* amorphous mixed oxide of indium, gallium and zinc in the atomic proportions 1:4:1, In atom (with a share of the trapped electrons; neighbours O at 2.08, 2.16, 2.35 and 2.42 Å; nearest metal Ga at 2.67 Å; 1.68 Å from the defect) at an O vacancy (charge 0; the missing O was bonded to 1 In and 1 Ga; nearest metals Ga at 1.6 Å, In at 1.7 Å, Ga at 2.8 Å, Zn at 3.0 Å and Ga at 3.7 Å): HSE06 ΔSCF on r²SCAN geometries (remark: not checked against measurements; a learned potential made the glass) ΔBE(In 3d) relative to the In mean in the defect-free film -0.31 eV